Simulation summary

ordered Mg0.5Zn0.5S (space group Pna2_1), temperature: 600, bands: hse06, carriers: holes, doping: 19
functional: phonons at Γ and the response to a field (r²SCAN+rVV10)
static relative permittivity supplied to AMSET: 7.3
effective polar phonon energy: 47 meV

TlBrF (space group P4/mbm), temperature: 900, bands: hse06, carriers: holes, doping: 19
functional: phonons at Γ and the response to a field (r²SCAN)
static relative permittivity supplied to AMSET: 20.9
effective polar phonon energy: 13 meV

ilmenite-type CuVO3 (space group R-3)
functional: phonons at Γ and the response to a field (r²SCAN+U)
static relative permittivity supplied to AMSET: 30.0
effective polar phonon energy: 53 meV

Ba2GaGeP (space group P2_1/m)
functional: phonons at Γ and the response to a field (r²SCAN)
static relative permittivity supplied to AMSET: 26.8
effective polar phonon energy: 17 meV

wakefieldite (YVO4)
functional: phonons at Γ and the response to a field (r²SCAN)
static relative permittivity supplied to AMSET: 11.2
effective polar phonon energy: 62 meV

BiScO4 (space group P2/c)
functional: phonons at Γ and the response to a field (r²SCAN+rVV10)
static relative permittivity supplied to AMSET: 17.7
effective polar phonon energy: 67 meV

Sn2Se3 (space group Pnma), temperature: 300, bands: hse06, carriers: electrons, doping: 19
functional: phonons at Γ and the response to a field (r²SCAN+rVV10)
static relative permittivity supplied to AMSET: 21.9
effective polar phonon energy: 18 meV

ordered SrSe0.75S0.25 (space group R-3m)
functional: phonons at Γ and the response to a field (r²SCAN+rVV10)
static relative permittivity supplied to AMSET: 10.2
effective polar phonon energy: 28 meV